Calculated properties

amorphous SiO2 surface with 2.1 trimethylsiloxy and 2.1 OH groups per nm², band of the rock of CH3 bonded to Si (mixed with the antisymmetric Si-C stretch of CH3 bonded to Si; motion of the slab's own bonds; the 3rd highest in wavenumber of 3 such; 10 modes per cell), simulation cell of 1.5 nm² / PBEsol (remark: such values missed their lab check in r2SCAN+rVV10; one small patch, and a learned potential made the glass; less sure, as it couples to atoms that were held) / harmonic freq. (intensity-weighted avg.) 673 cm-1
β-Si3N4(0001) with NH2 and NH coverages of 6.0 and 6.0 nm⁻², band of the symmetric N-H stretch of NH2 bonded to Mo (one mode per cell) at the reacting site after the step N-MoCl4* + NH3 → N-MoCl3(NH2)* + HCl (earlier: MoCl5 binds at N-H and loses Cl as HCl; one surface proton had also moved), simulation cell of 1.5 nm² / PBEsol (remark: such values missed their lab check in r2SCAN+rVV10; the product may have lower forms) / harmonic wavenumber 3374 cm-1
Si(001)-(2×1):H surface (termination intact outside the sites involved), band of the symmetric Ge-H stretch of GeH3 bonded to Si (2 modes per cell) at the reacting site after the step Ge2H6(g) → GeH3* + GeH3* (at the two atoms of one dimer (bare Si and bare Si)), simulation cell of 2.4 nm² / rev-vdW-DF2 (remark: the product may have lower forms) / harmonic freq. (intensity-weighted avg.) 2039 cm-1
4H-SiC in P63mc, interstitial C next to interstitial O, 4H polytype, charge +1, Cs symmetry, local vibrational mode: the 4th highest of 4, in a phonon gap / r2SCAN (remark: its lab check passed, but had no case like this) / harmonic wavenumber 659 cm-1 / harmonic vibrational frequency with ¹⁸O substituted for ¹⁶O at the defect O atom 649 cm-1 / harmonic wavenumber for ²⁸Si → ³⁰Si substitution at a site 1.72 Å from the C atom of the defect 654 cm-1